First-principles data

A sheet of TaMoS4 was studied in DFT (PBEsol), where its DOS within ~0.2 eV of E$_{F}$ equals 0.435 states/eV per atom.
Sn3Ge2C (P3m1) was studied in PBEsol+SOC, where its DOS within ~0.2 eV of E$_{F}$ equals 0.297 states/eV per atom.
Pb2SiGe3 (P3m1) (+3% biaxial strain in the (0001) plane) was studied in DFT (PBE), where its DOS within ~0.2 eV of E$_{F}$ equals 0.184 states/eV per atom and its mean in-plane stress (negative in compression) equals 2.137 GPa.
Within DFT (PBEsol), PtPdSi2 (Pmc21) is found to have a DOS within ~0.2 eV of E$_{F}$ of 0.259 states/eV per atom.
Within PBE+D3, SnCuO2 (P4mm) is found to have a DOS within ~0.2 eV of E$_{F}$ of 0.330 states/eV per atom and a mean carrier speed at the Fermi energy of 4.032 10⁵ m/s.
Within r2SCAN meta-GGA, orthorhombic ZrVN$_{2}$ (Pmmn) (keeping the ZrTiN$_{2}$ lattice) is found to have a DOS within ~0.2 eV of E$_{F}$ of 0.535 states/eV per atom.
trigonal In$_{2}$NSb (P3m1) was studied in DFT (PBE) (remark: doubtful), where its DOS within ~0.2 eV of E$_{F}$ equals 0.268 states/eV per atom and its mean carrier speed at the Fermi energy equals 7.682 10⁵ m/s.
Within WC, hexagonal Ag$_{4}$InBi (P$\bar{6}$m2) (at p = 8 GPa) is found to have a DOS within ~0.2 eV of E$_{F}$ of 0.308 states/eV per atom.
Within DFT (PBE), cubic AuCu$_{2}$Sn (F$\bar{4}$3m) is found to have a DOS within ~0.2 eV of E$_{F}$ of 0.251 states/eV per atom and a mean carrier speed at the Fermi energy of 10.18 10⁵ m/s.
orthorhombic ordered Zr$_{0.5}$Ti$_{0.5}$Si$_{2}$ (F222) ([001] axis strained uniaxially by +3%) was studied in r2SCAN meta-GGA, where its DOS within ~0.2 eV of E$_{F}$ equals 0.342 states/eV per atom.
Within vdW-DF, Cu2InAl3 (Fmm2) is found to have a DOS within ~0.2 eV of E$_{F}$ of 0.380 states/eV per atom.
hexagonal Eu$_{3}$PBi (P$\bar{6}$m2) (keeping the Ba$_{3}$PBi lattice) was studied in r2SCAN meta-GGA, where its DOS within ~0.2 eV of E$_{F}$ equals 0.328 states/eV per atom, its degree of spin polarisation around E$_{F}$ equals 92.72 % and its largest atomic spin magnetic moment equals 6.908 Bohr magnetons.
D023 hafnium trialuminide ([001] axis strained uniaxially by +2%) was studied in DFT (PBE), where its DOS within ~0.2 eV of E$_{F}$ equals 0.262 states/eV per atom.
Within DFT-LDA, orthorhombic HfZrNbN$_{3}$ (Imm2) (+1.5% biaxial strain parallel to (100)) is found to have a DOS within ~0.2 eV of E$_{F}$ of 0.354 states/eV per atom.
δ-Ni$_{5}$Ga$_{3}$ ([001] axis strained uniaxially by -1%) was studied in r2SCAN meta-GGA, where its DOS within ~0.2 eV of E$_{F}$ equals 0.439 states/eV per atom, its energy relative to the unstrained structure equals 0.435 meV per atom and its axial stress under uniaxial loading (tensile positive) equals -1.501 GPa.
Ni3PtSeTe3 (P3m1) was studied in DFT (PBE) (remark: doubtful), where its DOS within ~0.2 eV of E$_{F}$ equals 0.541 states/eV per atom.